BaAl in R-3m
functional: r²SCAN+rVV10
permittivity at 633 nm (ε1): -2.0
permittivity at 633 nm (ε2): 14

YCoP in I41md
functional: r²SCAN
colour CIELAB (L*): 77
colour CIELAB (a*): -3
colour CIELAB (b*): 20
colour CIELAB (C*): 20